Simulation summary

GdOs2Si2 (I4/mmm) was studied in r2SCAN, where its bulk modulus B equals 171 GPa.
USiO5 (P4/n) was studied in r2SCAN, where its bulk modulus B equals 53 GPa.
Zn<sub>4</sub>KSb<sub>3</sub> (P4/mmm, no. 123) was studied in r²SCAN+rVV10, where its bulk modulus B equals 32 GPa.
Within r2SCAN, SnCuTi (P6<sub>3</sub>/mmc, no. 194) is found to have a bulk modulus B of 125 GPa.
HfMgS<sub>3</sub> (Fddd, no. 70) was studied in r2SCAN, where its bulk modulus B equals 65 GPa.
Within r2SCAN, GaCoTh (P-62m, no. 189) (non-spin-polarized) is found to have a bulk modulus B of 118 GPa.
Within r²SCAN+rVV10, Pr2Mo4O15 (P-1) is found to have a bulk modulus B of 62 GPa.
CrNaRbO<sub>4</sub> (Cc, no. 9) was studied in r2SCAN, where its bulk modulus B equals 24 GPa.
VNa<sub>2</sub>IO<sub>7</sub> (P-1, no. 2) was studied in r²SCAN+U, where its bulk modulus B equals 45 GPa.
ReMoTaB<sub>6</sub> (P3m1, no. 156) (non-spin-polarized) was studied in r2SCAN, where its bulk modulus B equals 316 GPa.
TaCsO<sub>2</sub>F<sub>2</sub> (P4/mmm, no. 123) was studied in r²SCAN+rVV10, where its bulk modulus B equals 94 GPa.
Within r2SCAN, Al<sub>2</sub>O<sub>3</sub> (Cmc2<sub>1</sub>, no. 36) is found to have a bulk modulus B of 93 GPa. Experiment gives Al2O3 (phase not stated) a bulk modulus of 251.2 GPa (adiabatic).
Zr<sub>3</sub>O (R-3c, no. 167) was studied in r2SCAN, where its bulk modulus B equals 139 GPa.
ilmenite-type SnCaO<sub>3</sub> was studied in r2SCAN, where its bulk modulus B equals 138 GPa. Measurements on SnCaO3 (GdFeO3-type perovskite, Pnma) find a bulk modulus of 163 GPa (isothermal, from high-pressure compression).
Within r2SCAN, AlBeON (P-3m1, no. 164) is found to have a bulk modulus B of 243 GPa.
Pd<sub>2</sub>Ta (Immm, no. 71) was studied in r2SCAN, where its bulk modulus B equals 225 GPa.
Within r²SCAN+rVV10, AsF<sub>5</sub> (I4/m, no. 87) is found to have a bulk modulus B of 28 GPa.
NiCdFr<sub>2</sub>F<sub>6</sub> (P6<sub>3</sub>/mmc, no. 194) was studied in r²SCAN+U, where its bulk modulus B equals 61 GPa.
Within r²SCAN+rVV10, SnIrPa (F-43m, no. 216) is found to have a bulk modulus B of 152 GPa.
Within r²SCAN+rVV10, TaTl<sub>2</sub>KTe<sub>4</sub> (I-42m, no. 121) is found to have a bulk modulus B of 20 GPa.
Pt<sub>3</sub>Rb<sub>2</sub>Te<sub>4</sub> (Fddd, no. 70) was studied in r²SCAN+rVV10, where its bulk modulus B equals 24 GPa.
Within PBE, NbTiCSe (P-3m1, no. 164) is found to have a bulk modulus B of 168 GPa.
Within r2SCAN, CaFe2B6 (Immm) is found to have a bulk modulus B of 204 GPa.
half-Heusler SnAuLu was studied in r²SCAN+rVV10, where its bulk modulus B equals 100 GPa.